Calculated properties

DFT (r2SCAN) run on luzonite AlGa3As4 (space group P-43m), Cu_Al center, alloy with an ordered atomic arrangement (remark: this charge state isn't settled) finished: Bader charge of the Cu atom (defect charge 0) = 0.29 e
r2SCAN+rVV10 run on CuCl(110) surface, top Cu atom (originally bonded to 3 Cl) carrying 2 py (py = pyridine), simulation cell with a 1.60 nm² cross-section parallel to the surface (remark: the whole slab distorted, so it may not be the real surface) finished: Bader charge of the Cu atom = 0.61 e, total Bader charge of the ligands = 0.19 e, outward displacement of the Cu atom = 1.99 Å, length of the Cu atom's shortest bond to the surface = 2.65 Å, number of the Cu atom's remaining bonds to the surface = 1
DFT (r2SCAN) run on cubic AlGa7As8 (space group F-43m), Cu_i center, alloy with an ordered atomic arrangement finished: Bader charge of the Cu atom (defect charge +1) = 0.28 e